CsSc2OTe2 (P4/mmm) by r2SCAN -> ΔEf -2.06 eV per atom
Re3C2 (P63/mmc) by r2SCAN -> ΔEf 0.00 eV per atom
Si39P2Se40S39 (P1) by vdW-DF3-opt2 -> ΔEf -0.50 eV per atom
LiZn8GaSe2S8 (P21) by r²SCAN+rVV10 -> ΔEf -0.97 eV per atom